Task: estimate the ωB97X-D3(BJ) result for gaseous AlH⁻ (doublet, anion of: aluminium monohydride) (remark: more diffuse functions might bind the anion more).
Answer: distance between Al and H 1.694 Å

Task: estimate the ωB97X-D3(BJ) result for gaseous AlH(nBu)⁺ (singlet, cation of: butylhydridoaluminium).
Answer: Al–H distance (center to ligand) 1.555 Å, Al–C distance (center to ligand) 1.914 Å and θ_C-Al-H 160 degrees

Q: What does ωB97X-D3(BJ) give for gaseous AlH2(tBu) (name: (tert-butyl)dihydridoaluminium)?
A: The Al–H distance (center to ligand) is 1.591 Å, the Al–C distance (center to ligand) is 1.962 Å, the θ_C-Al-H is 120 degrees and the ∠H–Al–H is 120 degrees.

Q: What does ωB97X-D3(BJ) give for an intermediate in the gas-phase ligand metathesis AlH(CH3)2 + Zn(C2H5)2 → Al(C2H5)(CH3)2 + ZnH(C2H5) (total spin 0, having both the existing and the new bonds)?
A: The length of the Al–H bond that is cleaved in the reaction is 1.80 Å, the MBO(Al–H) for the bond broken during the reaction is 0.31, the length of the Zn–C bond that is cleaved in the reaction is 2.26 Å, the MBO(Zn–C) for the bond broken during the reaction is 0.38, the aluminum–carbon distance for the bond that the reaction forms is 2.09 Å and the Mayer bond order of the new Al–C bond made by the reaction is 0.67.